compound & system & theory & result \\
\hline
the first intermediate in the aqueous cleavage of the Nb-N bond of NbO(OH)2-NHNbO(OH)2 (a cluster model of the oxidised surface of a nitride of Nb) by HF2⁻ & 3 further explicit waters, etchant at 1 mol/L, a path on which the metal first binds the new group; at this point: with the bond whole and a new group other than water on the metal & ωB97M-V/SMD//B3LYP-D4 & Wiberg bond index (WBI) for the Nb-N bond to the departing group 0.41; Wiberg bond order of the new Nb–F bond 0.58 \\
first transition state in the aqueous cleavage of the Nb-N bond of NbO(OH)₂-NHNbO(OH)₂ (a cluster model of the oxidised surface of a nitride of Nb) by HF & 3 further explicit waters, etchant at 1 mol/L, a path on which the metal first binds the new group; at this point: Nb-F forms & ωB97M-V/SMD//B3LYP-D4 & Wiberg bond index (WBI) for the Nb-N bond to the departing group 0.39; IAO charge on the central Nb atom 1.83 e; IAO charge q(N) of the leaving atom -0.95 e; Wiberg index of the developing Nb···F bond 0.04 \\